First-principles data

| Formula | Space group | Method | Hole mass (harmonic mean over directions) [m_e] |
|---|---|---|---|
| Ag3 As2 Na3 | R-3m, no. 166 | r²SCAN | 0.290 |